Compound  Symmetry  Case  Method  Remark  Result  observed
Y₂CuSe  P2₁/m  neutral vacant Se site, 32-atom supercell  r2SCAN meta-GGA  -  electronic DOS in a window of about ±0.4 eV centered on the Fermi energy 0.676 states/eV per atom  -
aluminium selenide  P3m1  -  HSE06+D3(BJ)  doubtful: it includes the strain energy of another functional's geometry  formation enthalpy -0.96 eV atom⁻¹  Al2Se3 (phase not stated): formation enthalpy = -542.7 kJ/mol (298 K)
CrIr₃  Pm3̄m  Pt substitutional on Cr, 11.1% Pt doping  PBEsol+DMFT  -  max. long-lived d moment (PM state) 0.993 Bohr magnetons; instantaneous d-shell moment (maximum over sites) 2.285 Bohr magnetons  -
Si5CGe4  I-4  V substituting for Si (next to 1 C), 1 in 15  SCAN  -  M_tot per cell 1 Bohr magnetons; highest spin magnetic moment among all atomic sites 1.258 Bohr magnetons  -